Simulation summary

formula; symmetry; case; functional; average volume per atom [Å³/atom]
CuCo₇; P4/mmm, No. 123; -; MACE-MPA-0 (machine-learned potential); 11.0
Pt3NiGe2Si2; Pm; -; DFT (PBE); 15.3
Cs₂KYCl₆; Fm-3m, No. 225; -; DFT (PBEsol); 34.1
GeBiSbTe4; P2/m; +1% biaxial strain in the (100) plane; PET-OMat-S (machine-learned potential); 31.2
ordered WSe₁.₅Te₀.₅; Imm2, No. 44; Imm2 order with 36% unlike pairs; rVV10; 22.8
ordered Hf₀.₂₅Ti₀.₇₅Si₀.₅Ge₀.₅; Pm, No. 6; +1% uniaxial strain along [100]; DFT (PBEsol); 15.8
ordered Cd₀.₅Zn₀.₅S₀.₇₅Se₀.₂₅; R3m, No. 160; +3% uniaxial strain along [0001]; SevenNet-0+D3(BJ) (machine-learned potential); 23.2
In3AlN4; Pm; -2.25% uniaxial strain along [010]; PET-MAD-S 1.6 (machine-learned potential); 14.0
LaGaSc₂O₆; R3, No. 146; -3.6% biaxial strain in the (10-10) plane; DFT (PBE); 11.8
ordered HfTa₀.₅Nb₀.₅C₂; C2/m, No. 12; -; MACE-MPA-0 (machine-learned potential); 11.8
ordered Cd₀.₅Zn₀.₅Te; R3m, No. 160; -; DFT (PBEsol); 31.0
HfZr₂Ti₃N₆; Cm, No. 8; -1.5% biaxial strain in the (001) plane; MACE-MPA-0 (machine-learned potential); 10.6
ordered In₀.₅Ga₀.₅As; R-3m, No. 166; -; r2SCAN meta-GGA; 20.9
PbSiGe₂; P3m1, No. 156; -; PET-OMat-S (machine-learned potential); 27.3
chalcopyrite MgSiAs₂; -; -; r2SCAN meta-GGA; 23.4
RuPdNi₂Ge₄; Pm, No. 6; -; MACE-MPA-0 (machine-learned potential); 14.9